{"compound": "4H-SiC", "space_group": "P63mc", "system": "Al on Si's site next to Ge on Si's site, 4H polytype, charge 0, spin 1/2, on the hexagonal site of Si and the hexagonal site of Si, about C1 symmetry, nucleus: C with 3 Si at 1.85 to 1.87 Å and 1 Al at 2.01 Å, with the most spin", "method": "DD-PBE0 on HSE06 geometries", "remark": "probably depends on the cell's size", "isotropic ¹³C hyperfine coupling a [MHz]": 10.9, "axial ¹³C hyperfine coupling b (A∥ = a + 2b) [MHz]": 15.1, "net spin on the atom (in its Voronoi cell) [electrons]": 0.146}
{"compound": "diamond (C)", "system": "(Al(C)–S(C)) defect complex, charge 0, spin 1/2, about Cs symmetry, nucleus: C with 4 C at 1.51 to 1.55 Å, 3.92 Å from the atom with the most spin, mean of 2 alike", "method": "DD-PBE0 on HSE06 geometries", "isotropic ¹³C hyperfine coupling a [MHz]": 30.2, "axial ¹³C hyperfine coupling b (A∥ = a + 2b) [MHz]": 1.84, "net spin on the atom (in its Voronoi cell) [electrons]": 0.020}